DFT results

| Formula | Space group | Method | Field gradient Vzz (La) [×10²¹ V/m²] | Field gradient's asymmetry (La) | Quadrupole coupling size (La) [MHz] | Highest NQR line (La) [MHz] |
|---|---|---|---|---|---|---|
| LaIn3Te4 | R-3m | r2SCAN+rVV10 | -0.34 | 0.00 | 1.67 | 0.359 |